{"formula": "α-cristobalite SiO2(101) with 4.9 single silanols per nm²", "case": "reaction Ge-O-H* + GaMe3 → Ge-O-GaMe2* + CH4 (next cycle's ligand exchange; following O-H* + GeCl4 → O-GeCl3* + HCl and then O-GeCl3* + H2O → O-GeCl2(OH)* + HCl and then O-GeCl2(OH)* + H2O → O-GeCl(OH)2* + HCl and then O-GeCl(OH)2* + H2O → O-Ge(OH)3* + HCl; the grafted Ge is bonded to one O of the surface), 1.63 nm² cell", "xc": "transition-state theory on HSE06-D3(BJ)//r2SCAN+rVV10 with a CCSD(T) cluster correction", "remark": "r2SCAN+rVV10 missed its lab check on barriers", "lg(k/s⁻¹) for passage over the barrier from the adsorbed state at 300 °C": 5.4, "lg(k/s⁻¹) for passage over the barrier from the adsorbed state at 400 °C": 6.5}